Calculated properties

At the r2SCAN level, interstitial Co in 4H-SiC (space group P63mc) (in its lowest form at each charge) (remark: not checked against measurements) shows a V_rel (q = +1, E_F = VBM) of 8.0 Å3, a relaxation volume ΔV_rel of the +1 charge state, Fermi energy at the conduction band edge of 8.4 Å3, a rate of change of the formation energy with equibiaxial tensile strain in (001), charge +1, Fermi level at the top of the valence band of -278 meV/% and a strain derivative of the defect formation energy under uniaxial tension along [100], charge state +1, Fermi level at the VBM of -111 meV/%.